First-principles data

When NbZr2CN2 [P3m1, trigonal] (wavelength: 800, thickness: 10) is calculated with GGA-PBEsol, the contrast of the reflectance between polarisations at 800 nm is 4 points.